Calculated properties

| Compound | Theory | Remark | Thermochemical threshold at 0 K [eV] |
|---|---|---|---|
| gas-phase dissociative electron attachment e⁻ + GaH(OMe)2 → GaH(OMe) + OCH3⁻ | r²SCAN-D4//ωB97X-D3(BJ) | not checked against measurements | 2.21 |
| gas-phase dissociative ionization e⁻ + Ge(O)Me2 → Ge(O)Me⁺ + CH3 + 2 e⁻ | CCSD(T)//ωB97X-D3(BJ) | not checked against measurements | 10.88 |
| the gas-phase dissociative electron attachment e⁻ + IrO3 → IrO2 + O⁻ | CCSD(T)//ωB97X-D3(BJ) | not checked against measurements; spin-contaminated | 2.77 |
| electron-induced heterolytic cleavage of gas-phase AgI into the Ag cation and the I anion | CCSD(T)//ωB97X-D3(BJ) | not checked against measurements | 6.97 |
| the gas-phase dissociative ionization e⁻ + ZnEt2(AsH3) → ZnEt(AsH3) + C2H5⁺ + 2 e⁻ | r²SCAN-D4//ωB97X-D3(BJ) | not checked against measurements | 10.85 |
| electron-induced heterolytic cleavage of gas-phase LiI into the Li cation and the I anion | ωB97M-V//ωB97X-D3(BJ) | not checked against measurements | 5.92 |
| gas-phase ion-pair formation e⁻ + Zr(CH2SiMe3)Cl3 → Zr(CH2SiMe3)Cl2⁺ (rearranged) + Cl⁻ + e⁻ | r²SCAN-D4//ωB97X-D3(BJ) | not checked against measurements | 7.45 |
| dissociative electron ionisation of an isolated ScCl3 molecule into ScCl2⁺, atomic chlorine and 2 outgoing electrons | ωB97M-V//ωB97X-D3(BJ) | not checked against measurements | 12.27 |